YRhGe2 [Cmcm, orthorhombic], (131) facet by DFT-r2SCAN -> surface energy γ 1.04 J/m^2
Y2Ge [Pnma], (101) surface by r2SCAN+rVV10 -> surface energy γ 1.23 J/m^2